Simulation summary

TlAgBiF6 in Cmmm by G0W0@HSE06 → min. E_g^dir (G0W0, HSE06 start) 4.54 eV, G0W0 offset of the lowest direct gap above the band gap (HSE06 starting point) 0.31 eV
Rb3SeS2 in P-62m by G0W0@HSE06 → min. E_g^dir (G0W0, HSE06 start) 3.96 eV, G0W0 offset of the lowest direct gap above the band gap (HSE06 starting point) 0.24 eV